Simulation summary

RPBE predicts that a lone In ad-atom on Ni(100) (remark: the same calculation in r2SCAN+rVV10 missed its lab check on barriers) has a ΔE_hop, easy direction of 0.214 eV.